Computed values

At the RPA@r2SCAN level, ZnP2 (zinc diphosphide) (space group P-3m1) shows an E_form of 0.14 eV atom⁻¹. Measurements on ZnP2 (phase not stated) find a formation enthalpy of -101.7 kJ/mol, or -0.3513 eV/atom (298 K).